Computed values

| Compound | Space group | Case | Theory | Remark | Result |
|---|---|---|---|---|---|
| alpha-quartz SiO2 | P3221 | C on O's site next to interstitial K, net spin 1 μB at charge +2 and 2 μB at charge +1, in a metastable form at charge +1 | DFT (r2SCAN) | it has rearranged away from the named sites; a lower electronic state was found; such values missed their lab check | lattice relaxation energy in charge state +1, starting from the relaxed structure of charge state +2 4.40 eV |
| N-modified Mo(100) (1.3 N nm⁻² added to the bare surface) | - | recoil ejection of MoN from the surface, MoN kicked as a unit along the outward surface normal, shared ligands included, bound by 9 Mo-Mo and 4 N-Mo bonds, Mo 0.60 Å below the topmost atom, 0.79 nm² supercell, T = 0 K, one 8.047 eV recoil trajectory | r²SCAN molecular dynamics | - | potential energy gained by the system at time 190.84 fs 6.17 eV; potential energy gained by the system at time 202.06 fs 6.89 eV |
| amorphous InGaZnO4 surface carrying 6.9 × 10¹⁴ OH/cm² | - | band of the bend of OH bonded to Ga (the higher in wavenumber of 2 such; one mode per cell) at the reacting site before the step O-H* + AlMe3 → O-AlMe2* + CH4, simulation cell of 1.2 nm² | DFT (PBEsol) | not checked against measurements; one small patch, and a learned potential made the glass; rough, from few k-points | IIR per cell (in-plane, x + y) 92 km/mol |
| bare Si0.5Ge0.5(100), with buckled dimers (p(2×2)) | - | surface Ge atom (bonded to 3 Si, and to B of the adsorbate; 0.4 Å below the adsorbate-free surface's top heavy atom) beside reacted BCl3 (split into BCl2 (on Ge) and Cl (on Si)), coverage 0.82 per nm² | r²SCAN ΔSCF on r²SCAN+rVV10 geometries | its lab check passed, but had no case like this; one random arrangement of the alloy; a 3p hole stands in for the 3d one; other products may be lower | Ge 3d5/2 BE (vs. E_vac of the adsorbate-free surface, one-point calibration to experiment) 34.01 eV; Ge 3d5/2 chemical shift referenced to the substrate's own Ge 3d5/2 line 0.09 eV; Ge 3d5/2 initial-state shift vs. the substrate line -0.06 eV; Ge 3d5/2 XPS shift due to final-state effects, measured from the substrate's own peak 0.15 eV |